Computed values

According to r2SCAN+U, Ti2WO6 in P-31m has a net magnetic moment μ of 0.22 μB/atom.

At the r²SCAN level, CaZnPb in P63mc shows a density ρ of 6.99 g/cm^3, a formation energy ΔEcp relative to the most competing phases of -13 meV per atom, a cohesive energy per atom of 2.61 eV atom⁻¹ and a density of states at the Fermi energy of 0.10 per eV per atom.

At the r²SCAN level, Cu15CdGa4 in P4/mmm shows a V/N of 12.4 Å3/atom.

According to r²SCAN, a (11-22) slab of BaGeTeO6 in P312 has an E_vac − E_VBM of 6.57 eV.